DFT results

SevenNet-0 (machine-learned potential) predicts that the (010) surface of Sn2GeSeTe2 (P21/m) (4.3 Å film) has a surface energy of 0.11 J/m2.
PBE+D3 predicts that the (11-20) surface of In2NP (P3m1) (3.9 Å film) (remark: doubtful: it includes the strain energy of another functional's geometry) has a surface energy of 0.54 J/m2.
PW91 gives orthorhombic W2Mo (010) (Cmmm) (film thickness 9.5 Å) (remark: doubtful: it includes the strain energy of another functional's geometry) a surface energy of 3.55 J/m2.
DFT-PBE predicts that a (110) slab of orthorhombic silicon dioxide (SiO2) (C222_1) (film thickness 4.3 Å) (remark: doubtful: it includes the strain energy of another functional's geometry) has a surface energy of 0.56 J/m2. In experiments on SiO2 (phase not stated), the mean surface energy is 0.307 J/m² (silica).
DFT-PBEsol gives a (101) slab of tetragonal copper(II) oxide (CuO) (P4_2/mmc) (film thickness 10.3 Å) (remark: doubtful: it includes the strain energy of another functional's geometry) a surface energy of 0.77 J/m2.
PET-OMAD-S (machine-learned potential) predicts that orthorhombic Cd3S2Se (010) (Imm2) (film thickness 18.8 Å) has a surface energy of 0.42 J/m2.
WC predicts that a (001) slab of monoclinic zinc selenate (ZnSeO4) (P2/c) (film thickness 7.2 Å) (remark: doubtful: it includes the strain energy of another functional's geometry) has a surface energy of 0.52 J/m2.
EAM (force field) gives the (001) surface of WMo (Pmmm) (6.7 Å film) a surface energy of 2.41 J/m2.
PET-OMAD-S (machine-learned potential) predicts that the (11-20) surface of VNiF (R3m) (3.9 Å film) has a surface energy of 1.47 J/m2.
DFT-r2SCAN predicts that rhombohedral GaAlO3 (11-20) (R-3) (film thickness 4.9 Å) has a surface energy of 1.86 J/m2.
DFT-r2SCAN predicts that hexagonal ScTlS2 (11-20) (P6_3/mmc) (film thickness 5.7 Å) (remark: doubtful: it includes the strain energy of another functional's geometry) has a surface energy of 0.69 J/m2.
LAK gives the (110) surface of AlSb (F-43m) (4.4 Å film) (remark: doubtful: it includes the strain energy of another functional's geometry) a surface energy of 0.55 J/m2.
MACE-MPA-0 (machine-learned potential) predicts that monoclinic Mg2ZnO3 (100) (C2/m) (film thickness 6.4 Å) has a surface energy of 0.76 J/m2.
MACE-MPA-0 (machine-learned potential) predicts that orthorhombic HfWO4 (010) (Cmmm) (film thickness 10.4 Å) has a surface energy of 0.99 J/m2.
DFT-PBEsol predicts that zincblende boron phosphide (110) (F-43m) (film thickness 16.1 Å) (remark: doubtful: it includes the strain energy of another functional's geometry) has a surface energy of 2.19 J/m2.
PBE+D3 predicts that orthorhombic Zn2Al3 (010) (Immm) (film thickness 14.2 Å) has a surface energy of 1.22 J/m2.
MACE-MPA-0+D3(BJ) (machine-learned potential) predicts that monoclinic lithium metazirconate (010) (C2/c) (film thickness 4.5 Å) has a surface energy of 2.66 J/m2.
WC predicts that cubic ordered Ba0.5Ca0.5 (110) (Pm-3m) (film thickness 13.1 Å) has a surface energy of 0.60 J/m2.
SCAN predicts that the (11-20) surface of LiGaGe (P63mc) (4.2 Å film) (remark: doubtful: it includes the strain energy of another functional's geometry) has a surface energy of 0.75 J/m2.
SevenNet-l3i5 (machine-learned potential) predicts that a (11-20) slab of rhombohedral bismuth antimonide (BiSb) (R3m) (film thickness 13.3 Å) has a surface energy of 0.30 J/m2.
MEAM (force field) predicts that monoclinic NiPt (100) (C2/m) (film thickness 17.4 Å) has a surface energy of 1.70 J/m2.
MACE-MPA-0 (machine-learned potential) gives trigonal TiMo3C2N2 (11-20) (P-3m1) (film thickness 7.1 Å) a surface energy of 2.25 J/m2.
DFT-PBEsol predicts that hexagonal TaInS2 (11-20) (P-6m2) (film thickness 8.3 Å) (remark: doubtful: it includes the strain energy of another functional's geometry) has a surface energy of 1.34 J/m2.
DFT-PBE gives β-silicon nitride (0001) (film thickness 4.4 Å) a surface energy of 2.83 J/m2. Experimentally, Si3N4 (phase not stated) has a mean surface energy of 1.8 J/m² (powder, clean, not oxidised).
DFT-r2SCAN predicts that the (110) surface of CaMgGe (F-43m) (9.6 Å film) has a surface energy of 0.77 J/m2.
DFT-PBE predicts that trigonal SnGe4C (11-20) (P3m1) (film thickness 3.9 Å) has a surface energy of 0.34 J/m2.
DFT-PBE gives the (010) surface of AgInSn (Amm2) (8.7 Å film) (remark: doubtful: it includes the strain energy of another functional's geometry) a surface energy of 0.47 J/m2.
DFT-PBE gives trigonal ordered AlP0.5As0.5 (11-20) (P3m1) (film thickness 11.8 Å) (remark: doubtful: it includes the strain energy of another functional's geometry) a surface energy of 0.70 J/m2.
DFT-PBE predicts that a (001) slab of cubic nickel monosulfide (NiS) (Fm-3m) (film thickness 18.6 Å) (remark: doubtful: it includes the strain energy of another functional's geometry) has a surface energy of -0.12 J/m2.
DFT-PBE predicts that wurtzite zinc(II) selenide (11-20) (film thickness 8.1 Å) has a surface energy of 0.26 J/m2. As measured, ZnSe (F-43m) has a surface energy of 0.6 J/m² ((110) face, fracture energy, fracture experiments).
PET-OMat-S (machine-learned potential) predicts that trigonal MoGeC2 (11-20) (P3m1) (film thickness 4.8 Å) has a surface energy of 1.63 J/m2.
MACE-MPA-0 (machine-learned potential) gives orthorhombic RhIrO4 (010) (Cmmm) (film thickness 6.4 Å) a surface energy of 0.74 J/m2.